LAK on r2SCAN geometries predicts that an O atom (bonded to 3 In and 1 Zn; 2.67 Å from the defect) at an O vacancy holding one H (charge +1; as H on metal; the missing O was bonded to 3 In and 1 Ga; nearest metals In at 1.9 Å, In at 2.2 Å, In at 2.6 Å, Ga at 2.7 Å and In at 3.8 Å) in a-In–Ga–Zn–O with cation ratio In:Ga:Zn = 3:2:1 (remark: such values missed their lab check; a learned potential made the glass) has a ¹⁷O quadrupolar coupling constant C_Q of 2.96 MHz.
LAK on r2SCAN geometries predicts that an O atom (bonded to 1 Ga and 2 Zn; to 1 Ga and 3 Zn without the defect; 3.19 Å from the defect) at an O vacancy holding two H (charge 0; as two H on metals; the missing O was bonded to 2 Ga and 1 Zn; nearest metals Ga at 1.8 Å, Zn at 2.0 Å, Zn at 2.5 Å, Zn at 2.6 Å and Zn at 3.5 Å) in amorphous GaZnO_x (Ga/Zn = 1/2) (remark: such values missed their lab check; a learned potential made the glass; includes a lasting rearrangement of the glass) has a ¹⁷O quadrupolar coupling constant C_Q of 3.48 MHz.
LAK on r2SCAN geometries predicts that an O atom (bonded to 3 Ga; 3.02 Å from the defect) at an O vacancy holding one H (charge +1; as H on metal; the missing O was bonded to 2 In and 1 Ga; nearest metals Ga at 1.5 Å, In at 2.2 Å, In at 2.7 Å, Ga at 3.5 Å and Ga at 3.6 Å) in amorphous InGaZnO4 quenched at 270 K/ps (remark: such values missed their lab check; a learned potential made the glass) has a ¹⁷O quadrupolar coupling constant C_Q of 6.58 MHz.
DFT-r2SCAN predicts that an O atom (bonded to 2 In and 1 Zn; 3.81 Å from the defect) at an O vacancy holding one H (charge +1; as H on metal; the missing O was bonded to 2 In and 2 Zn; nearest metals Zn at 1.8 Å, Zn at 2.0 Å, In at 2.3 Å, In at 2.6 Å and Ga at 3.4 Å) in a-In–Ga–Zn–O with cation ratio In:Ga:Zn = 2:1:1 (remark: such values missed their lab check; a learned potential made the glass) has a ¹⁷O quadrupolar coupling constant C_Q of 2.35 MHz and an electric field gradient asymmetry parameter of 0.74.
DFT-r2SCAN gives an O atom (bonded to 4 In at 2.08 to 2.26 Å) in a-In–Ga–Zn–O with cation ratio In:Ga:Zn = 10:1:1 (pristine, quenched model 2) (remark: such values missed their lab check; a learned potential made the glass) a ¹⁷O quadrupolar coupling constant C_Q of -2.86 MHz and an electric field gradient asymmetry parameter of 0.52.
HSE06 on r2SCAN geometries predicts that an O atom (bonded to 1 Ga and 3 Zn at 1.80 to 2.36 Å) in a-In–Ga–Zn–O with cation ratio In:Ga:Zn = 1:1:4 (pristine, quenched model 1) (remark: such values missed their lab check; a learned potential made the glass) has a ¹⁷O quadrupolar coupling constant C_Q of -3.69 MHz.
HSE06 on r2SCAN geometries predicts that an O atom (bonded to 2 Ga and 1 Zn at 1.85 to 1.96 Å) in amorphous GaZnO_x (Ga/Zn = 2/1) (pristine, quenched model 2) (remark: such values missed their lab check; a learned potential made the glass) has a ¹⁷O quadrupolar coupling constant C_Q of 5.90 MHz.
r2SCAN with semicore states predicts that an O atom (bonded to 4 Ga at 1.86 to 2.08 Å) in amorphous Ga2O3 (defect-free, quenched sample 4) (remark: such values missed their lab check; a learned potential made the glass) has a ¹⁷O quadrupolar coupling constant C_Q of 4.39 MHz.
HSE06 on r2SCAN geometries gives an O atom (bonded to 2 In and 1 Ga; 1.87 Å from the defect) at interstitial H (charge +1; as a hydroxyl; nearest metals In at 2.3 Å, In at 2.6 Å, Zn at 2.6 Å, In at 2.6 Å and In at 2.8 Å) in a-In–Ga–Zn–O with cation ratio In:Ga:Zn = 4:1:1 (remark: such values missed their lab check; a learned potential made the glass) a ¹⁷O quadrupolar coupling constant C_Q of 4.65 MHz.
HSE06 on r2SCAN geometries predicts that an O atom (bonded to 1 In, 1 Ga and 2 Zn; 2.97 Å from the defect) at an O vacancy (charge +2; the missing O was bonded to 3 In; nearest metals In at 2.3 Å, In at 2.4 Å, In at 2.7 Å, Ga at 3.0 Å and Zn at 3.1 Å) in amorphous In-Ga-Zn oxide (In:Ga:Zn = 4:2:3) (remark: such values missed their lab check; a learned potential made the glass; includes a lasting rearrangement of the glass) has a ¹⁷O quadrupolar coupling constant C_Q of 3.23 MHz.
HSE06 on r2SCAN geometries predicts that an O atom (bonded to 2 Ga and 2 Zn; 3.25 Å from the defect) at interstitial H (charge +1; as a hydroxyl; nearest metals Ga at 2.4 Å, Zn at 2.6 Å, In at 2.7 Å, Ga at 2.8 Å and In at 2.9 Å) in a-In–Ga–Zn–O with cation ratio In:Ga:Zn = 2:2:1 (remark: such values missed their lab check; a learned potential made the glass) has a ¹⁷O quadrupolar coupling constant C_Q of -2.70 MHz.
HSE06 on r2SCAN geometries predicts that an O atom (bonded to 2 In and 2 Zn; to 3 In and 2 Zn without the defect; 2.88 Å from the defect) at an O vacancy holding one H (charge -1; as H on metal; the missing O was bonded to 3 In and 1 Zn; nearest metals In at 1.9 Å, Zn at 2.3 Å, In at 2.3 Å, In at 2.5 Å and In at 3.7 Å) in a-In–Ga–Zn–O with cation ratio In:Ga:Zn = 5:1:3 (remark: such values missed their lab check; a learned potential made the glass; it may ionize in a larger cell; metals trap two of the electrons, and in HSE06 such forms are almost never as stable as charge +1) has a ¹⁷O quadrupolar coupling constant C_Q of 5.13 MHz.
HSE06 on r2SCAN geometries predicts that an O atom (bonded to 1 In and 2 Ga; 2.75 Å from the defect) at an O vacancy holding one H (charge +1; as H on metal; the missing O was bonded to 3 In and 1 Ga; nearest metals Ga at 1.8 Å, In at 2.3 Å, In at 2.4 Å, Ga at 3.2 Å and In at 3.3 Å) in amorphous In-Ga oxide (In:Ga = 1:1) (remark: such values missed their lab check; a learned potential made the glass) has a ¹⁷O quadrupolar coupling constant C_Q of 5.68 MHz.
HSE06 on r2SCAN geometries gives an O atom (bonded to 3 In and 1 Zn; 3.96 Å from the defect) at an O vacancy holding two H (charge 0; as two H on metals; the missing O was bonded to 2 In and 1 Ga; nearest metals Ga at 1.8 Å, In at 2.1 Å, Zn at 3.0 Å, In at 3.2 Å and Zn at 3.4 Å) in amorphous In-Ga-Zn oxide (In:Ga:Zn = 5:1:6) (remark: such values missed their lab check; a learned potential made the glass; includes a lasting rearrangement of the glass) a ¹⁷O quadrupolar coupling constant C_Q of -3.23 MHz.
LAK on r2SCAN geometries gives an O atom (bonded to 1 In and 3 Zn; 3.27 Å from the defect) at an O vacancy holding one H (charge -1; as H on metal; the missing O was bonded to 1 In and 2 Zn; nearest metals Zn at 1.9 Å, Zn at 2.2 Å, In at 2.4 Å, In at 2.8 Å and Zn at 3.1 Å) in a-In–Ga–Zn–O with cation ratio In:Ga:Zn = 2:1:3 (remark: such values missed their lab check; a learned potential made the glass; it may ionize in a larger cell; metals trap two of the electrons, and in HSE06 such forms are almost never as stable as charge +1) a ¹⁷O quadrupolar coupling constant C_Q of -1.55 MHz.
HSE06 on r2SCAN geometries gives an O atom (bonded to 1 Ga and 3 Zn; 3.17 Å from the defect) at an O vacancy holding two H (charge +2; as one H on metal and a hydroxyl; the missing O was bonded to 1 Ga and 3 Zn; nearest metals Ga at 1.8 Å, Zn at 2.1 Å, Zn at 2.3 Å, Zn at 2.8 Å and Zn at 3.3 Å) in a-In–Ga–Zn–O with cation ratio In:Ga:Zn = 1:3:6 (remark: such values missed their lab check; a learned potential made the glass; the structure isn't a minimum in HSE06) a ¹⁷O quadrupolar coupling constant C_Q of -2.83 MHz.
HSE06 on r2SCAN geometries gives an O atom (bonded to 4 In at 2.09 to 2.35 Å) in glassy In2O3 (pristine, quenched model 3) (remark: such values missed their lab check; a learned potential made the glass) a ¹⁷O quadrupolar coupling constant C_Q of -3.89 MHz.
DFT-r2SCAN predicts that an O atom (bonded to 3 In; 3.23 Å from the defect) at an O vacancy (charge 0; the missing O was bonded to 1 In and 2 Ga; nearest metals Ga at 1.5 Å, In at 1.9 Å, Ga at 2.4 Å, Ga at 2.7 Å and Ga at 3.5 Å) in amorphous InGaO_x (In/Ga = 3/1) (remark: such values missed their lab check; a learned potential made the glass) has a ¹⁷O quadrupolar coupling constant C_Q of 5.80 MHz and an electric field gradient asymmetry parameter of 0.32.
LAK on r2SCAN geometries gives an O atom (bonded to 2 In and 2 Zn; to 2 In and 1 Zn without the defect; 3.58 Å from the defect) at interstitial H (charge -1; as a hydroxyl; nearest metals In at 2.4 Å, In at 2.5 Å, Ga at 2.6 Å, Zn at 2.7 Å and Zn at 2.8 Å) in a-In–Ga–Zn–O with cation ratio In:Ga:Zn = 3:1:2 (remark: such values missed their lab check; a learned potential made the glass; metals trap two of the electrons, and in HSE06 such forms are almost never as stable as charge +1; the sign means little, as η is near 1) a ¹⁷O quadrupolar coupling constant C_Q of 3.58 MHz.
HSE06 on r2SCAN geometries predicts that an O atom (bonded to 1 Ga and 2 Zn; 2.68 Å from the defect) at an O vacancy (charge +2; the missing O was bonded to 1 In and 3 Zn; nearest metals Zn at 2.2 Å, Zn at 2.6 Å, In at 2.7 Å, Zn at 2.7 Å and Zn at 3.3 Å) in a-In–Ga–Zn–O with cation ratio In:Ga:Zn = 3:1:1 (remark: such values missed their lab check; a learned potential made the glass) has a ¹⁷O quadrupolar coupling constant C_Q of -4.21 MHz.
HSE06 on r2SCAN geometries gives an O atom (bonded to 3 In and 1 Zn; 3.25 Å from the defect) at an O vacancy (charge +2; the missing O was bonded to 3 In and 1 Zn; nearest metals In at 2.3 Å, Zn at 2.5 Å, In at 2.7 Å, In at 3.2 Å and In at 3.3 Å) in amorphous InZnO_x (In/Zn = 1/2) (remark: such values missed their lab check; a learned potential made the glass) a ¹⁷O quadrupolar coupling constant C_Q of -1.76 MHz.
r2SCAN with semicore states predicts that an O atom (bonded to 1 Ga and 2 Zn at 1.82 to 2.02 Å) in a-In–Ga–Zn–O with cation ratio In:Ga:Zn = 1:4:1 (pristine, quenched model 2) (remark: such values missed their lab check; a learned potential made the glass) has a ¹⁷O quadrupolar coupling constant C_Q of 4.37 MHz.